Computed values

With r2SCAN+rVV10, we obtain for NbI5 in P-1 a shortest Nb–I distance of 2.65 Å.
Calculations on SrAg3Au9 in C2/m with DFT (r2SCAN) yield a shortest Ag–Au distance of 2.76 Å, a nearest-neighbour Au–Au distance of 2.77 Å and a shortest Sr–Au distance of 3.29 Å.
With DFT (r2SCAN), we obtain for YbCuSb in P63/mmc a shortest Cu–Sb distance of 2.55 Å and a shortest Yb–Cu distance of 3.23 Å.
With DFT (r2SCAN), we obtain for Li3Sr2NbN4 in Pnnm a shortest Nb–N distance of 1.95 Å, a shortest Li–N distance of 2.05 Å and a shortest Sr–N distance of 2.60 Å.
Calculations on Nb3O in R-3c with DFT (r2SCAN) yield a shortest Nb–O distance of 2.17 Å.
Calculations on Cs2Co3(N3)8 in P21/c with DFT (r2SCAN) yield a nearest-neighbour N–N distance of 1.15 Å, a shortest Co–N distance of 2.03 Å and a shortest Cs–N distance of 3.15 Å.
Calculations on Rb2Sr2WO6 in C2/m with DFT (r2SCAN) yield a shortest W–O distance of 1.95 Å, a shortest Sr–O distance of 2.47 Å and a shortest Rb–O distance of 2.81 Å.
With DFT (r2SCAN), we obtain for V5MnRu2 in I4/mmm a shortest V–Mn distance of 2.54 Å, a nearest-neighbour V–V distance of 2.54 Å and a shortest V–Ru distance of 2.58 Å.
Calculations on La4Zn3Bi8 in I-42m with r2SCAN+rVV10 yield a shortest Zn–Bi distance of 2.82 Å, a nearest-neighbour Bi–Bi distance of 3.25 Å and a shortest La–Bi distance of 3.39 Å.
With DFT (r2SCAN), we obtain for Sm7VO4Se8 in Pbam a shortest V–O distance of 1.94 Å, a shortest Sm–O distance of 2.32 Å, a shortest V–Se distance of 2.66 Å and a shortest Sm–Se distance of 2.86 Å.
With r2SCAN+rVV10, we obtain for MnMoS4 in Cmm2 a shortest Mn–S distance of 2.31 Å and a shortest Mo–S distance of 2.36 Å.
With r2SCAN+rVV10, we obtain for Ba2LaGaTe5 in P-1 a shortest Ga–Te distance of 2.57 Å, a shortest La–Te distance of 3.16 Å and a shortest Ba–Te distance of 3.48 Å.
Calculations on U2Tc3Si5 in P4/mnc with DFT (r2SCAN) yield a shortest Tc–Si distance of 2.46 Å and a shortest U–Si distance of 2.91 Å.
With r2SCAN+rVV10, we obtain for C7H3OClF2 in P-1 a shortest C–H distance of 1.08 Å, a shortest C–O distance of 1.19 Å, a shortest C–F distance of 1.33 Å, a nearest-neighbour C–C distance of 1.38 Å and a shortest C–Cl distance of 1.80 Å.
With r2SCAN+U, we obtain for MgV4O8F4 in P1 a shortest V–O distance of 1.64 Å, a shortest V–F distance of 1.86 Å and a shortest Mg–F distance of 2.01 Å.
Calculations on C7H7IN2O3 in P-1 with r2SCAN+rVV10 yield a shortest H–N distance of 1.01 Å, a shortest C–H distance of 1.08 Å, a shortest O–N distance of 1.24 Å, a shortest C–N distance of 1.33 Å, a shortest C–O distance of 1.35 Å and a nearest-neighbour C–C distance of 1.37 Å.
With DFT (r2SCAN), we obtain for CaMg6Ga in Amm2 a shortest Mg–Ga distance of 3.06 Å, a nearest-neighbour Mg–Mg distance of 3.07 Å and a shortest Ca–Ga distance of 3.14 Å.
Calculations on Mg2Pd3Al2 in R-3m with DFT (r2SCAN) yield a shortest Pd–Al distance of 2.47 Å and a shortest Mg–Pd distance of 2.64 Å.
Calculations on double perovskite Ba2YSbO6 with DFT (r2SCAN) yield a shortest Sb–O distance of 1.99 Å, a shortest Y–O distance of 2.23 Å and a shortest Ba–O distance of 2.98 Å.
Calculations on Ba4SrAu3 in Cc with DFT (r2SCAN) yield a shortest Sr–Au distance of 3.16 Å and a shortest Ba–Au distance of 3.24 Å.
With r2SCAN+rVV10, we obtain for SrPu4S8 in C2/m a shortest Pu–S distance of 2.68 Å and a shortest Sr–S distance of 3.00 Å.
Calculations on Ta3Zn3N in Fd-3m with DFT (r2SCAN) yield a shortest Ta–N distance of 2.15 Å and a nearest-neighbour Zn–Zn distance of 2.50 Å.
Calculations on In2SnSbTe4 in P2/m with r2SCAN+rVV10 yield a shortest Sb–Te distance of 3.11 Å, a shortest In–Te distance of 3.13 Å and a shortest Sn–Te distance of 3.13 Å.
Calculations on FrCe(SO4)2 in P-3 with r2SCAN+U yield a shortest S–O distance of 1.45 Å, a shortest Ce–O distance of 2.38 Å and a shortest Fr–O distance of 3.33 Å.